Calculated properties

| crystal | space group | system | method | remark | ²⁹Si isotropic hf coupling (A_xx + A_yy + A_zz)/3 [MHz] | A_dip(²⁹Si) (A∥ = A_iso + 2A_dip) [MHz] |
|---|---|---|---|---|---|---|
| zirconium(IV) silicate (ZrSiO₄) | #141 | nearest-neighbor Y_Zr–Y_Zr pair, charge -1, spin 1/2, about Cs symmetry, nucleus: Si with 4 O at 1.58 to 1.68 Å, 1.68 Å from the atom with the most spin | HSE06 | the isotropic part lacks core polarization | 29.2 | -1.09 |